Simulation summary

Formula & Symmetry & System & Method & Remark & Result \\
\hline
ordered Hf$_{0.5}$Zr$_{0.5}$O$_{2}$ & Pc & W$_\text{Hf}$-H$_\text{i}$, polar orthorhombic phase, Hf and Zr in alternate (001) planes, charge +1, C1 symmetry, local vibrational mode: the highest of 3, mainly a stretch of O-H & HSE06 at r2SCAN's lattice & - & harmonic wavenumber 3641 cm-1 \\
the reaction 11/7 Mo5Si3(s) + Mo(N(CH3)2)4(g) → 6/7 MoSi2(s) + Si3N4(s) + 8 MoC(s) + 12 H2(g) & - & - & optB88-vdW//rev-vdW-DF2 & this method missed its lab check, putting depositions too far uphill & electronic reaction energy -6.25 eV; reaction free energy with each gas at 1 bar (200 °C) -14.17 eV; reaction free energy with each gas at 1 bar (300 °C) -15.27 eV; reaction free energy with each gas at 1 bar (400 °C) -16.40 eV \\
InAlP2 & P-4m2 & Gd on Al's site, in the growth that favours it most, with chemical potentials relative to the elements of -3.63 eV for Gd and -1.43 eV for Al & r2SCAN with HSE06 band edges & not converged with the cell's size; the guest's 4f shell is frozen; not checked against measurements & formation energy with Fermi level at valence band top (charge 0) 1.82 eV; formation energy with Fermi level in mid gap 1.82 eV \\
CH$_{3}$CH$_{2}$I on Ru(0001) with 1.3 hfac nm⁻² preadsorbed & - & 1.59 nm² cell, hfac: hexafluoroacetylacetonate & RPBE//rev-vdW-DF2 & the same calculation in rev-vdW-DF2 missed its lab check on clean surfaces; the clean surface's cell may differ in width & change in adsorption energy from the clean surface (positive if weaker) -0.15 eV \\
bare (110) face of Mo & - & one impact of a neutral 50 eV Ar atom, incident along the normal, aimed at a point 0.1 Å from the highest Mo atom, on a line that passes 0.10 Å from Mo at the top and 1.47 Å from Mo 2.1 Å below the top, slab at 0 K, depths below the host's highest atom, negative above it & r2SCAN molecular dynamics & one trajectory, not a mean & gain in potential energy (at 28.3 fs) 5.89 eV; gain in potential energy (at 38.2 fs) 13.58 eV; gain in potential energy (at 46.9 fs) 13.82 eV; gain in potential energy (at 55.6 fs) 13.65 eV; gain in potential energy (at 64.3 fs) 18.48 eV; gain in potential energy (at 107.4 fs) 27.27 eV \\
amorphous In-Ga oxide (In:Ga = 1:1) & - & O atom (bonded to 2 In and 1 Ga at 1.81 to 2.03 Å), defect-free, quenched sample 7 & r2SCAN & such values missed their lab check; a learned potential made the glass & quadrupole coupling C_Q of ¹⁷O 4.89 MHz; field-gradient asymmetry η 0.54 \\
RuAl (ruthenium aluminide) & Pm$\bar{3}$m & atomic carbon adsorbed on the (110) surface, unreconstructed, with the step along [1-11], on the vicinal (5 4 -1) surface with terraces 10.9 Å wide, one C per 10.3 Å of step, with C at the step, bonded to 1 Ru of the step's edge and 1 Ru of the terrace & PBEsol & not checked against measurements; on a coarse k-mesh; may be a saddle & energy above its best site at the step 0.77 eV \\
dicobalt hexacarbonyl tert-butylacetylene adsorbed on Si0.5Ge0.5(100), with OH on each dimer's Si and H on its Ge, on alternate sides of the row & - & coverage 0.41 per nm², intact & r2SCAN+rVV10 & one random arrangement of the alloy & net Bader charge on the adsorbate -0.02 e; vacuum level shift on adsorption 0.07 eV \\
CH$_{3}$C(CH$_{2}$)CH$_{3}$ adsorbate on the Hf/N-terminated HfN(100) facet & - & - & detailed balance with unit sticking on rev-vdW-DF2 & this method missed its lab check on binding energies & log10 of the desorption rate constant in s⁻¹ (200 °C) 7.3; log10 of the desorption rate constant in s⁻¹ (300 °C) 9.0; log10 of the desorption rate constant in s⁻¹ (400 °C) 10.1 \\
saddle point for the gas-phase GaF$_{2}$I + HI → GaFI$_{2}$ + HF protonolysis reaction & - & singlet path & ωB97X-D3(BJ) & - & magnitude of the imaginary frequency 588 cm-1; total Hirshfeld charge on the first reactant's atoms -0.18 e \\
ordered In$_{0.25}$Al$_{0.75}$As & P$\bar{4}$3m & C$_\text{In}$ defect, an ordered alloy & G0W0 from r2SCAN + r2SCAN relaxation energies & not converged with the cell's size; not checked against measurements & transition level above valence band (+1/0) 1.50 eV; transition level above valence band (0/-1) 1.83 eV \\
interstitial-type O defect near the boundary of non-crystalline Al$_{2}$O$_{3}$ on non-crystalline SiO$_{2}$ & - & 4.7 Å into the amorphous Al2O3 from interface 1, bonded to 2 Al + 1 O at charge +1, bonded to 3 Al at charge -2, Fermi level at the VBM of amorphous Al2O3, against O2 molecules & r2SCAN & one site in one model; includes a wider rearrangement of the stack; its depth differs with its charge; not checked against measurements & formation energy (charge +1) 1.01 eV \\